| formula | symmetry | case | method | remark | result |
|---|---|---|---|---|---|
| monoclinic TaW₂Mo₄ | Cm, monoclinic | - | EAM (force field) | - | bulk modulus 275 GPa |
| K2RuF2Cl4 | C2/m | neutral Ru interstitial, 36-atom cell | LC-ωPBE | doubtful | calculated widest gap near the Fermi level 5.423 eV |
| TaFeAs | Pnma | Mo substituting for Ta, 1 in 8 | r2SCAN meta-GGA | - | density of states within about 0.4 eV of the Fermi level 0.524 states/eV per atom |
| monoclinic Sr₄O₃F₂ | C2/m, monoclinic | (010)-oriented surface, 5.4 Å thick film | r2SCAN meta-GGA | - | mean distance to the nearest neighbour 2.350 Å; distance between the film's outermost nuclei 3.698 Å; shortest distance between two atoms 2.223 Å |
| α-TeO2 | P41212 | Ag substituting for Te, 1 in 16 | HSE06 hybrid DFT | doubtful: it includes the strain energy of another functional's geometry | substitution energy 5.07 eV |
| tetragonal Zr₄MoIn₃ | P4/mmm, tetragonal | substitutional Ta impurity at the Zr site (13-fold site), 1/16 substitution | OFR2 | - | density of states within about 0.4 eV of the Fermi level 0.643 states/eV per atom |
| Mg2CdHgTe2Se2 | P1 | - | r2SCAN meta-GGA | - | density 5.201 g/cm³; mean distance to the nearest neighbour 2.658 Å; lattice constant a 6.266 Å; lattice constant b 6.272 Å; lattice constant c 7.687 Å; mean distance from Te to its 4 nearest neighbours 2.807 Å |
| tetragonal TaMnPt₂ | I4/mmm, tetragonal | - | PBEsol+SOC | - | density of states within about 0.2 eV of the Fermi level 0.581 states/eV per atom; largest spin moment on one atom 2.764 μB; largest orbital moment on one atom, in size 0.023 μB |